First-principles data

[DFT-LDA] BeNNa [P6_3/mmc]: E_f = -0.74 eV per atom
[DFT (PBEsol)] BeMgSb4Sn2 [I-42m]: E_f = -0.02 eV per atom
[HSE06 hybrid DFT] AgSnTi6 [P-6m2] (remark: doubtful: it includes the strain energy of another functional's geometry): E_f = -0.07 eV per atom
[PET-OMat-S (machine-learned potential)] CrMoV2 [F-43m]: E_f = -0.06 eV per atom
[r2SCAN meta-GGA] BLiS2 [I-42d]: E_f = -0.94 eV per atom
[HSE06 hybrid DFT] Pd2PtTi [P4/mmm]: E_f = -0.87 eV per atom
[DFT (PBEsol)] Ag2Hg2P2Se3S5 [P1]: E_f = -0.20 eV per atom
[PET-OMAD-S+D3(BJ) (machine-learned potential)] CaZnSi2N4 [I-4]: E_f = -1.19 eV per atom
[r2SCAN meta-GGA] Na2MgBrClI2 [Immm]: E_f = -1.66 eV per atom
[HSE06 hybrid DFT] In3PSe3TeZn [P1]: E_f = -0.59 eV per atom
[optPBE-vdW] InGa6P7 [R3m] (remark: doubtful: it includes the strain energy of another functional's geometry): E_f = -0.38 eV per atom
[DFT (PBEsol)] PbS3SnZn [P3m1]: E_f = -0.48 eV per atom
[HSE06 hybrid DFT] beta-AuTi3 (remark: doubtful: it includes the strain energy of another functional's geometry): E_f = -0.35 eV per atom
[revTPSS] Ca4MgS5 [Immm] (remark: doubtful: it includes the strain energy of another functional's geometry): E_f = -2.11 eV per atom
[r2SCAN meta-GGA] KLaSe2 [P63/mmc]: E_f = -2.10 eV per atom
[r2SCAN meta-GGA] As3BiGa4 [P-43m]: E_f = -0.29 eV per atom
[optB88-vdW] LiNaNb2S4 [P-3m1]: E_f = -1.61 eV per atom
[r2SCAN meta-GGA] NPdZn3 [Pm-3m]: E_f = 0.12 eV per atom
[DFT (PBEsol)] BBa2BrO3 [P-3m1]: E_f = -2.81 eV per atom
[HSE06 hybrid DFT] GeLa2Zn3 [Pmm2]: E_f = -0.56 eV per atom
[HSE06 hybrid DFT] CRu3Ti [Pm-3m]: E_f = -0.39 eV per atom
[DFT (PBEsol)] Mg2Hg2STe3 [R3m]: E_f = -0.49 eV per atom
[SG4] As2Ga3InSb2 [Amm2]: E_f = -0.10 eV per atom
[SevenNet-l3i5 (machine-learned potential)] Nb4WCr [P4/mmm]: E_f = 0.00 eV per atom